Calculated properties

At the r2SCAN+rVV10 level, the reaction Ru(dmpd)2 → C14H21Ru* + H* (by C-H scission; Ru(dmpd)2 = bis(2,4-dimethylpentadienyl)ruthenium) on bare C54 TiSi2(001) surface (1.57 nm² cell) (remark: other bonds change too; the slab has a lower form) shows a transition-state Bader charge of the reacting Ti atom of 1.32 e, a transition-state Bader charge of the reacting C atom of -0.22 e and a transition-state Bader charge of the reacting H atom of -0.24 e.
At the transition-state theory on ωB97M-V//r2SCAN+rVV10 level, the reaction O-H* + Mo(MeCp)(CO)2(NO) → O-Mo(CO)2(NO)* + MeCpH (Mo(MeCp)(CO)2(NO) = dicarbonyl(methylcyclopentadienyl)(nitrosyl)molybdenum) on methylated a-SiO2 (SiOCH model) with 2.8 Si-CH3 and 1.4 OH per nm² (1.45 nm² cell, gas at 10 Pa) (remark: r2SCAN+rVV10 missed its lab check on sticking probabilities; one patch of a glass that a learned potential made; the slab may have a lower form) shows an Arrhenius activation energy of the surface reaction starting from the adsorbed state at 250 °C of 1.55 eV, a log10 of the rate constant from the adsorbed state in s⁻¹ at 250 °C of -2.4, a log10 kr (reverse reaction, kr in s⁻¹) at 250 °C of 7.1 and a log10 of the reaction probability at 250 °C of -13.1.
According to r2SCAN meta-GGA, symmetric [1-100] tilt GB on the (22-43) plane in hcp Hf (remark: not checked against measurements) has a Griffith work of fracture to the crystal's plain, relaxed surfaces of 3.41 J/m² and an energy per unit area to cleave the defect-free crystal along the boundary planes of 4.29 J/m².
According to rev-vdW-DF2, the sublimation Ga2(C8H14BO)2(tBu)4(s) → Ga2(C8H14BO)2(tBu)4(g) (C8H14BO has SMILES [O-]B1C2CCCC1CCC2) (molecular crystal, space group P1, 1 formula unit per primitive cell) (remark: this method missed its lab check on differences between like compounds; this functional's sublimation energies depend on the pseudopotentials) has a static energy of sublimation ΔE_sub, phonons and molecular vibrations excluded of 186.0 kJ/mol, a ΔH_subl at 298 K (est., static energy less 2RT) of 181.0 kJ/mol, a crystal dissociation energy into unrelaxed monomers of 192.4 kJ/mol and a molecular relaxation energy (gas-phase minimum minus isolated molecule at its crystal geometry) of -6.5 kJ/mol.